DFT results

r2SCAN gives Ge2SiC3 in P3m1, #156 a computed bandgap energy of 0.94 eV.
PBE0 predicts that InNaGeS4 in P63, #173 has a computed bandgap energy of 2.84 eV.